transition-state theory on optB88-vdW//r²SCAN+rVV10 run on W(110) (clean surface), reaction Mo(C6H6)2 → Mo(C6H6)* + C6H6*, 1.13 nm² cell, gas at 10 Pa (remark: r2SCAN+rVV10 missed its lab check on sticking probabilities; a higher saddle may lie on the way; crowded by its periodic images; the adsorbed molecule has a nearly broken bond; with estimated vibrations) finished: common logarithm of the forward reaction rate coefficient (per second, from the adsorbed state) at 250 °C = 1.0
transition-state theory on rev-vdW-DF2//r²SCAN+rVV10 run on bare Co(0001), reaction [C5H7O2]* + Ru(tmm)(CO)3 → [C5H7O2]Ru(tmm)(CO)2* + CO (Ru(tmm)(CO)3 = tricarbonyl(trimethylenemethane)ruthenium) at a full inhibitor layer of acetylacetone (enol) (bound by Hacac → C5H7O2* + ½ H2; 2.7 per nm²), 1.47 nm² cell, gas at 10 Pa (remark: not checked against measurements; an unconfirmed saddle; with estimated vibrations) finished: common logarithm of the forward reaction rate coefficient (per second, from the adsorbed state) at 250 °C = -6.9
transition-state theory on optB88-vdW//r²SCAN+rVV10 run on amorphous Si3N4 with 4.3 NH2 and 4.3 NH per nm², reaction WF6 → WF5* + F* at a full inhibitor layer of acetylacetone (enol) (bound by Hacac + NH2* → C5H7O2* + NH3; 3.4 per nm²), less one molecule per cell,, 1.16 nm² cell, gas at 10 Pa (remark: not checked against measurements; an unconfirmed saddle; its edge-sharing tetrahedra may be unusually reactive; one patch of a glass that a learned potential made; the slab has a lower form; with estimated vibrations) finished: common logarithm of the forward reaction rate coefficient (per second, from the adsorbed state) at 400 °C = 0.1
transition-state theory on optB88-vdW//r²SCAN+rVV10 run on Cu(111) (clean surface), reaction Ru(EtCp)2 → Ru(EtCp)* + EtCp* (Ru(EtCp)2 = bis(ethylcyclopentadienyl)ruthenium) at a full inhibitor layer of 3-hexyne (bound by hexyne → C6H9* + ½ H2; 2.7 per nm²), 1.48 nm² cell, gas at 10 Pa (remark: not checked against measurements; a surface atom is drawn up, over an unknown barrier; from a constrained structure, not a true saddle; with estimated vibrations) finished: common logarithm of the forward reaction rate coefficient (per second, from the adsorbed state) at 250 °C = -16.8